DFT results

An N atom (bonded to O and N) of intact adsorbed N2O on pristine Al(111) (adsorbed at a surface density of 0.91 × 10¹⁴ per cm²) was studied in r2SCAN+rVV10 (remark: at best metastable, as a reacted form is lower), where its length of the N–O bond equals 1.31 angstrom, its internuclear distance of the nitrogen-nitrogen bond equals 1.34 angstrom and its z − z(top heavy atom of the adsorbate-free surface) equals 2.3 angstrom.